Calculated properties

Crystal	Symmetry	Case	Theory	Remark	Result
rhombohedral BaO3Ti	R3m	substitutional Cu on the Ti site (CuTi)	r²SCAN with HSE06 band edges	further charges may be stable	photoluminescence linewidth at 300 K for recombination of a conduction-band electron with the defect in charge state -1 0.58 eV
Au6ScY	Pmm2	(010) surface plane, top layer half a plane of ScAu, then 2 Au	r2SCAN	-	scalar surface stress ½ Tr f (positive if tensile) 1.3 N/m
Na8Ga2O7	P21/c	interstitial Ga	r²SCAN with HSE06 band edges	-	number of unpaired spins in charge state +3 0.00; number of unpaired spins in charge state +2 1; number of unpaired spins in charge state +1 0.00
Ca4N4Si	P21/c	substitutional Li on the Ca site (LiCa), 4e (0.35, 0.65, 0.23), under optimal growth conditions for forming this defect	r²SCAN with HSE06 band edges	-	defect formation enthalpy with the Fermi energy at midgap 1.36 eV
Cu2Fe2O5Se2Sr3	I4/mmm	(001) surface plane, top layer half a plane of Cu, then Se, from the bulk band edges	r2SCAN	-	ionization energy 4.91 eV
C3H5NO2SZn	P212121	neutral C vacancy, site 4a at 0.16 0.74 0.85, C-rich	r²SCAN+rVV10	-	E_form 0.24 eV
BInLa3	Pm-3m	(111) surface plane, top layer B, then La3In and, on the other side, top layer La3In, then B	r2SCAN	-	surface energy γ̄ (mean of top and bottom surfaces) 0.96 J/m2; mean direction-averaged surface stress (tensile positive) 0.5 N/m
BaGaInMg2	I4mm	(101) surface plane, top layer Ba, then Mg	r2SCAN	-	work function φ 2.11 eV
delafossite AgAlO2	R-3m	interstitial Al (Al(i))	HSE06	further charges may be stable	charge-state transition level (3+/2+) referenced to the VBM 0.45 eV; charge-state transition level (3+/2+) under the CBM 2.35 eV; charge-state transition level (2+/+) referenced to the VBM 0.88 eV; charge-state transition level (2+/+) under the CBM 1.93 eV
Cu2MgSnTe4	I-4	Cu-site vacancy (VCu), 2c site (0, 0.5, 0.25), most favorable growth conditions for this defect	r²SCAN+rVV10 with HSE06 band edges	-	defect formation energy of the 0 charge state for E_F at the valence band edge 0.63 eV; defect formation energy of the -1 charge state for E_F at the valence band edge 0.68 eV
AlNi2Sc	Fm-3m	(100) surface plane, top layer ScAl, then 2 Ni	r2SCAN	-	work function φ 3.57 eV
CaGe2Sr3	Ibam	(011) surface plane, top layer Ge, then Sr	r2SCAN	-	surface energy 0.65 J/m2
alpha-S3Tb2	-	substitutional Mg on the Tb site (MgTb), 4c site (0.01, 0.25, 0.19), most favorable growth conditions for this defect	r²SCAN with HSE06 band edges	-	defect formation energy of the +1 charge state for E_F at the valence band edge 0.97 eV; defect formation energy of the 0 charge state for E_F at the valence band edge 1.31 eV; defect formation energy of the -1 charge state for E_F at the valence band edge 1.72 eV
HfSe3Tl2	P21/m	substitutional N on the Se site (NSe), 2e (0.69, 0.25, 0.01)	HSE06	-	charge-state transition level (0/−) referenced to the VBM 0.00 eV; charge-state transition level (0/−) under the CBM 1.02 eV
1T-HfS2	-	substitutional Cl on the S site (ClS), at the chemical potential limit most favorable to the defect	r²SCAN+rVV10 with HSE06 band edges	further charges may be stable	defect formation enthalpy with the Fermi energy at midgap -0.40 eV
zincblende CdTe	F-43m	interstitial Te (Te(i))	r²SCAN+rVV10 with HSE06 band edges	-	photoluminescence linewidth at 300 K for recombination of a conduction-band electron with the defect in charge state +1 0.22 eV
CuHoSb2	P4/nmm	neutral Ho-site vacancy (VHo), at the Ho-rich extreme	r2SCAN	-	E_form 3.74 eV
ErCuIn	P-62m	(0001) surface, ending in Cu2In3 over Er3Cu and, on the other side, ending in Er3Cu over Cu2In3	r2SCAN	-	surface energy γ̄ (mean of top and bottom surfaces) 1.39 J/m2; mean direction-averaged surface stress (tensile positive) 1.3 N/m
BaN10Si7	Pc	substitutional P on the Si site (PSi), Wyckoff position 2a at (0.42, 0.03, 0.34), chemical potentials most favourable to the defect	r²SCAN with HSE06 band edges	-	defect formation energy of the +1 charge state for E_F at the valence band edge -2.02 eV; defect formation energy of the 0 charge state for E_F at the valence band edge 2.28 eV; defect formation energy of the -1 charge state for E_F at the valence band edge 5.52 eV
AsRh2SbTi2	Pm	substitutional N on the As site (NAs), 1a (0.25, 0, 0.24)	HSE06	-	charge-state transition level (3−/4−) referenced to the VBM 1.19 eV; charge-state transition level (3−/4−) under the CBM 0.30 eV
As4Sc5Se	Immm	-	r2SCAN	-	nearest-neighbour Sc–As distance 2.68 Å; nearest-neighbour Sc–Se distance 2.73 Å
AlGa2N3	Imm2	N-site vacancy (VN), defect at 4d (0, 0.16, 0.76), synthesis conditions under which it forms most readily	r²SCAN with HSE06 band edges	-	defect formation energy of the +3 charge state for E_F at the valence band edge -0.96 eV; defect formation energy of the +2 charge state for E_F at the valence band edge -0.58 eV; defect formation energy of the +1 charge state for E_F at the valence band edge -0.07 eV; defect formation energy of the 0 charge state for E_F at the valence band edge 3.10 eV; defect formation energy of the -1 charge state for E_F at the valence band edge 6.65 eV; defect formation energy of the -2 charge state for E_F at the valence band edge 11.13 eV
Ga4O9Sr3	P-1	substitutional Si on the Ga site (SiGa), Wyckoff site 2i, x = 0.25, y = 0.75, z = 0.44	HSE06	-	charge-state transition level (+/0) referenced to the VBM 4.63 eV; charge-state transition level (+/0) under the CBM 0.06 eV
monoclinic ZrO2	P21/c	F on O's site next to N on O's site	HSE06	F_O–N_O(+6) may not be converged; shallow levels aren't counted	highest stable charge state q_max 6 e